Simulation summary

DFT-PBEsol predicts that a single Rh adatom at a B step (with a triangular microfacet), with Cu in every second site of its edge, of Rh(111) (remark: the adatom is metastable, as it's lower once it enters or rearranges the surface; the added element's arrangement is assumed) has a d(Rh)_min at the bottom of the step of 2.51 angstrom, a Bader atomic charge at the step foot of -0.04 e and an unsigned Hirshfeld atomic spin moment at the foot of the step of 0.00 μ_B.